We ran r²SCAN on corundum-type indium sulfide and found that its net magnetization is 0.0 μ_B/atom. When Rb₂CuTaS₄ (space group Fddd) is calculated with HSEsol, the ε_∞ is 3.82, the lowest optical phonon frequency at Γ is 22 cm^-1 and the highest optical phonon frequency for q → 0 including the nonanalytic term is 449 cm^-1.